Calculated properties

r2SCAN on r2SCAN+rVV10 geometries predicts that a surface Ti atom (bonded to 5 N, and to C of the adsorbate; 0.1 Å below the adsorbate-free surface's top heavy atom) beside reacted SiMe3Cl (split into C3H9Si (on N and Ti) and Cl (on Ti)) on pristine TiN(100) (θ = 0.86 nm⁻²) (remark: other products may be lower) has a Bader charge of Ti (ground state) of 1.79 e and a Bader charge of Ti (with the core hole, counting its charge) of 1.42 e.
ωB97M-V//ωB97X-D3(BJ) gives the SnCl₃⁺ + NC₄H₈ + 2e⁻ channel in electron ionization of gas-phase SnCl₃(NC₄H₈) (ligand: pyrrolidino) (remark: not checked against measurements) a thermochemical threshold energy at 0 K of 11.13 eV.
HSE06-D3(BJ)//r2SCAN+rVV10 gives the reaction N (adatom) + As (top layer) → N (top layer) + As (adatom) (an adatom's exchange into the top layer) on bare InAs(110) surface (in-plane supercell area 1.57 nm²) (remark: not checked against measurements) an activation barrier (from an intermediate) of 1.14 eV and a reverse barrier (from an intermediate) of 1.18 eV.
optB88-vdW//rev-vdW-DF2 gives Al(CH₃)F₂(ads) → AlF₂(ads) + CH₃(ads) on mixed-terminated (Al/Ir) IrAl(110) (remark: the same calculation in rev-vdW-DF2 missed its lab check; an earlier saddle may be higher; only an estimate, as no saddle converged) an activation barrier from the adsorbed reactant of 0.33 eV and an energy of the transition state relative to the gas-phase reactant of -1.81 eV.
r2SCAN+rVV10 predicts that one triplet O2 molecule in organosilicate glass (SiCOH) with one methyl group to each Si (modelled as Si22C22O33H66) (at one cell's lowest site, centred 2.71 Å from the nearest atom of the undisturbed glass, closest contact O to H 2.53 Å, at rest) (remark: the glass is a bond-switching model; the search can miss sites where the gas takes an electron or reacts) has a Bader charge of the molecule of -0.03 e, a share of the free molecule's spin that stays on it of 0.99, a bond length in the molecule of 1.224 Å, a largest displacement of an atom of the glass of 0.24 Å and a strain energy of the glass of 0.01 eV.
hybrid DFT (HSE06) gives a Si vacancy near the interface of Si3N4 on Si(001) (3.8 Å into the Si from interface 1) (remark: one site in one model; a metastable level; the defect moves or rebonds away from this site; includes a wider rearrangement of the stack; this method missed its lab check) a transition level above valence band of Si (+1/0) of 0.12 eV.
RPBE on r2SCAN geometries gives an Ti atom inserted into amorphous Cu₅₀Ta₅₀ (relaxed from the largest voids, site-averaged) (remark: not checked against measurements; a learned potential made the glass) a solution energy (against bulk Ti) of 0.47 eV.
r2SCAN+rVV10 predicts that wurtzite Ga0.75Sc0.25N with In on 16.7% of the cation sites (stress-free, one quasi-random Ga28Sc12In8N48 cell) (remark: not checked against measurements) has a longitudinal sound speed along c at open circuit of 6.93 km/s.
binary-encounter-Bethe (BEB) theory on Hartree-Fock orbitals with an ωB97M-V threshold predicts that gaseous Ru(C4H6)(CO)3 (name: (butadiene)tricarbonylruthenium) (remark: not checked against measurements; Hartree-Fock's electronic state may differ from DFT's) has a total electron-impact ionization cross section at 70 eV of 21.1 Å², a total electron-impact ionization cross section at 100 eV of 21.2 Å², a total electron-impact ionization cross section at 200 eV of 17.7 Å², a total electron-impact ionization cross section at 500 eV of 10.8 Å² and a total electron-impact ionization cross section at 1000 eV of 6.63 Å².
hybrid DFT (HSE06) predicts that Au adatom on a freestanding 2H-WSe₂ monolayer (remark: not checked against measurements) has a formation energy when neutral (from fcc Au) of 2.50 eV.
HSE06 ΔSCF predicts that an O atom (bonded to 1 H at 0.96 Å and 2 Hf at 2.05 to 2.25 Å; bonded to the added H; 0.3 Å into the monoclinic HfO2 from the interface) at an O vacancy with added 2 H (charge +2; 0.1 Å into the monoclinic HfO2 from the interface) in a stack of layer of (001)-oriented m-HfO₂ with an amorphous SiO₂ underlayer (remark: atoms' shifts narrowly missed their lab check; one small model of the interface) has a core-level O 1s binding-energy shift (relative to the mean line inside the monoclinic HfO2 without the defect) of 2.40 eV.
HISS predicts that an O vacancy with added 2 H near the interface of amorphous SiO2 on amorphous InGaZnO4 (model 2) (0.5 Å into the amorphous InGaZnO4 from interface 1) (remark: one site in one model; includes a wider rearrangement of the stack; not checked against measurements) has a binding energy (positive if bound) relative to 2 free H atoms (charge 0 before and after) of 5.53 eV and a binding energy (positive if bound) relative to 2 free H atoms (Fermi level at the CBM of amorphous InGaZnO4) of 5.53 eV.
transition-state theory on PBEsol gives Cu adatom (single) on Cu(111), top layer Cu_3Mn in composition (remark: not checked against measurements; the added element's arrangement is assumed) a rate per path of hopping in the easiest direction (25 °C) of 1.2e+08 s⁻¹, a rate per path of hopping in the easiest direction (100 °C) of 8.4e+08 s⁻¹, a rate per path of hopping in the easiest direction (250 °C) of 8e+09 s⁻¹ and a rate per path of hopping in the easiest direction (400 °C) of 2.8e+10 s⁻¹.
r2SCAN-D4//ωB97X-D3(BJ) gives the dissociation of gaseous GaF₂(OH) into GaF₂ and OH (remark: not checked against measurements) a bond dissociation energy at 0 K of 4.06 eV.
DFT (PBEsol) predicts that wz-AlN (stress-free, single domain) has a piezoelectric constant e33 of 1.59 C/m², a piezoelectric constant e31 of -0.64 C/m², a piezoelectric constant e15 of -0.34 C/m² and a piezoelectric constant e31,f of a clamped film of -1.12 C/m².
r2SCAN+rVV10//rev-vdW-DF2 gives BN adsorbate on the silicon-terminated (111) face of TiSi₂ in the C54 structure (remark: the same calculation in rev-vdW-DF2 missed its lab check; the surface itself rearranges) a formation energy (against BH3(g), NH3(g) and H2(g)) of -0.81 eV.